Computed values

tetragonal CaLaON [P4/mmm, No. 123] by r2SCAN -> average LO phonon energy 62 meV